Calculated properties

## Cu2CdSiSe3S in Cm, monoclinic
HSE06 with spin–orbit coupling results
intrinsic carrier concentration ni at T = 900 K: 1.2e+15 per cm³

## BaBeSiO4 in Cm, monoclinic
DFT-r2SCAN results
elastic modulus c44: 30.1 GPa
elastic modulus c55: 54.9 GPa
elastic modulus c66: 16.8 GPa
elastic modulus c15: 8.4 GPa
elastic modulus c25: 18.0 GPa
elastic modulus c35: 14.9 GPa

## Sr2IrTaO6 in C2/m, monoclinic
DFT-r2SCAN results
highest polar LO phonon frequency: 766 cm^-1

## MoP2 in Cmc2_1, orthorhombic
r²SCAN with spin–orbit coupling results
remark: The undoped crystal's own electrons and holes change the coefficient by 10 μV/K or more up to 10²¹ per cm³ at 300 K, up to 10²¹ at 600 K and up to 10²¹ at 900 K, and the second set's often at heavier doping and lower temperature too. Those values, of which some even have their sign reversed, hang on the overlap, and on giving electrons and holes the same relaxation time. r2SCAN can close a real gap. HSE06 gives these bands no gap
intrinsic thermopower at room temperature with a scattering rate proportional to the density of states: 1 μV/K
intrinsic thermopower at 600 K with a scattering rate proportional to the density of states: -21 μV/K
intrinsic thermopower at 900 K with a scattering rate proportional to the density of states: -41 μV/K

## AgIn2SbO6 in R3
DFT-r2SCAN results
remark: signs depend on the cell's orientation
piezoelectric modulus d11: -2.3 pC/N
piezoelectric modulus d14: 4.1 pC/N
piezoelectric modulus d15: 4.1 pC/N
piezoelectric modulus d22: 0.5 pC/N
piezoelectric modulus d31: 0.7 pC/N
piezoelectric modulus d33: -3.7 pC/N

## Ba3SbBO3 in P6_3/mmc, hexagonal
DFT-HSE06 results
ε∞: 4.85
real part of the refractive index: 2.20
Δn: 0.007
optical reflectivity at photon energies below Eg: 0.141
clamped-ion polarisability: 26.2 Å³ per formula unit

## LaAl(BO3)2 in R-3, rhombohedral, absolute temperature 600 K
DFT-r2SCAN results
size of cubic forces relative to harmonic forces in per cent for classical thermal motion: 18
percent of heat-carrying phonon scattering due to four-phonon processes: 15
100 × κC/(κP + κC): 22

## Mn3GaVSe8 in R3m, rhombohedral, absolute temperature 300 K
DFT-r2SCAN results
remark: metallic, and in good metals electrons carry most of the heat; the lattice part leaves out scattering by electrons, so may be too high
lattice thermal conductivity along the a axis: 1.9 W/m·K
lattice contribution to the b-axis thermal conductivity: 1.9 W/m·K
lattice thermal conductivity κl in the c direction: 1.8 W/m·K